DFT results

PBEsol + non-self-consistent spin-orbit coupling on rescaled r2SCAN geometries predicts that a free-standing 0.94 nm diameter [111] nanowire of W (space group Im-3m) (12 atoms per repeat, 300 K, current along the wire) (remark: not checked against measurements) has a G_ball (ΔEF = -0.2 eV) of 10.7 G₀, a G_ball (ΔEF = -0.1 eV) of 10.6 G₀, a G_ball (ΔEF = +0.1 eV) of 11.6 G₀ and a G_ball (ΔEF = +0.2 eV) of 12.0 G₀.

r2SCAN gives a free-standing [100] nanowire (d = 1.55 nm) of Ag (silver) (space group Fm3̄m, no. 225) (45 atoms/cell, 300 K, I ∥ wire axis) (remark: not checked against measurements) a conductance in the ballistic limit of 18.5 G₀, a ballistic conductance per unit cross-sectional area of 0.754 ×10¹⁵ S/m², a ballistic G/A as a fraction of the bulk value of 0.881 and a conductivity normalised by its bulk value at the same constant τ of 0.712.

PBEsol on rescaled r2SCAN geometries predicts that a free-standing [21̄1̄0] nanowire (d = 0.6 nm) of WC (tungsten carbide) (space group P6̄m2, no. 187) (8-atom W₄C₄ repeat unit, axial transport at 300 K) (remark: not checked against measurements) has a G_ball (ΔEF = -0.2 eV) of 3.56 G₀, a G_ball (ΔEF = -0.1 eV) of 5.03 G₀, a G_ball (ΔEF = +0.1 eV) of 2.79 G₀ and a G_ball (ΔEF = +0.2 eV) of 3.84 G₀.

r2SCAN predicts that a free-standing [110] nanowire (d = 1.63 nm) of CoSi₂ (cobalt disilicide) (space group Fm3̄m, no. 225) (63-atom Co₂₁Si₄₂ repeat unit, axial transport at 300 K) (remark: not checked against measurements; the k-mesh may miscount a channel) has a G_ball (ΔEF = -0.2 eV) of 16.6 G₀, a G_ball (ΔEF = -0.1 eV) of 15.5 G₀, a G_ball (ΔEF = +0.1 eV) of 17.1 G₀ and a G_ball (ΔEF = +0.2 eV) of 17.0 G₀.

PBEsol on rescaled r2SCAN geometries predicts that a free-standing [110] nanowire (d = 1.2 nm) of RhAl (rhodium aluminide) (space group Pm3̄m, no. 221) (36-atom Al₁₈Rh₁₈ repeat unit, axial transport at 300 K) (remark: not checked against measurements; a slightly lower magnetic state may exist) has a conductance in the ballistic limit of 10.6 G₀, a ballistic conductance per unit cross-sectional area of 0.729 ×10¹⁵ S/m², a ballistic G/A as a fraction of the bulk value of 1.72 and a conductivity normalised by its bulk value at the same constant τ of 1.00.

PBEsol + non-self-consistent spin-orbit coupling on rescaled r2SCAN geometries predicts that a free-standing [100] nanowire (d = 0.8 nm) of WSi₂ (tungsten disilicide) (space group I4/mmm, no. 139) (12-atom W₄Si₈ repeat unit, axial transport at 300 K) (remark: not checked against measurements) has a G_ball (ΔEF = -0.2 eV) of 3.77 G₀, a G_ball (ΔEF = -0.1 eV) of 2.69 G₀, a G_ball (ΔEF = +0.1 eV) of 3.34 G₀ and a G_ball (ΔEF = +0.2 eV) of 2.25 G₀.

PBEsol on rescaled r2SCAN geometries gives a free-standing [110] nanowire (d = 1.27 nm) of Mo (molybdenum) (space group Im3̄m, no. 229) (36 atoms/cell, 300 K, I ∥ wire axis) (remark: not checked against measurements; the k-mesh may miscount a channel) a conductance in the ballistic limit of 13.6 G₀, a ballistic conductance per unit cross-sectional area of 0.844 ×10¹⁵ S/m², a ballistic G/A as a fraction of the bulk value of 0.683 and a conductivity normalised by its bulk value at the same constant τ of 0.251.

RPBE on rescaled r2SCAN geometries gives a free-standing [100] nanowire (d = 0.44 nm) of NbAs (niobium arsenide) (space group I4₁md, no. 109) (3-atom NbAs₂ repeat unit, axial transport at 300 K) (remark: not checked against measurements; very sensitive to the Fermi level) a G_ball (ΔEF = -0.2 eV) of 2.41 G₀, a G_ball (ΔEF = -0.1 eV) of 1.89 G₀, a G_ball (ΔEF = +0.1 eV) of 0.573 G₀ and a G_ball (ΔEF = +0.2 eV) of 0.907 G₀.